{"formula": "bilayer of α-In2Se3-type Al2Se3 (fourfold side down) on α-In2Se3-type Al2Se3 (fourfold side up) midway between AcBbA BcCaB and AcBbA CaAbC stacking", "case": "bottom-up stacking notation, uppercase anions", "xc": "rev-vdW-DF2", "remark": "not checked against measurements; sensitive to the choice of valence shells", "energy relative to AcBbA BcCaB stacking [meV per unit cell]": 14.13, "interlayer spacing between the facing atomic planes [Å]": 3.396}